Simulation summary

r2SCAN meta-GGA predicts that Cu2MoO4(O2) (P2/c) has a calculated band gap of 0.86 eV. r2SCAN+rVV10 predicts that MgWMo2Se6 (magnesium tungsten molybdenum selenide) (C2/m) has a volume of 20.4 Å³/atom. r2SCAN meta-GGA predicts that Ba3Sr2LaTi6H6O12 (P-6m2) has a volume of 12.8 Å³/atom. r2SCAN meta-GGA gives Ba3Mn3O7 (barium manganese oxide) (C2/c) a volume of 14.6 Å³/atom. r2SCAN meta-GGA gives UNb3 intermetallic (R-3m) a magnetic moment of 0.12 μB/atom. r2SCAN+U predicts that ZnCoFe4O8 (F-43m) has a bulk modulus of 184 GPa. r2SCAN meta-GGA gives Mn2TaO6 (manganese tantalum oxide) (P4_2nm) a density of 6.86 g/cm³, an energy above competing phases of 17 meV/atom and a cohesive energy of 5.93 eV/atom. r2SCAN meta-GGA gives GaRuNbO6 (P312) a formation energy of -1.93 eV/atom.